Compound  Symmetry  Functional  Alloy formation enthalpy from the C2/m parent compounds Rb2TiF4Cl2 and K2TiF4Cl2 [meV/atom]
KRbTiF4Cl2  Cm  LDA  3.707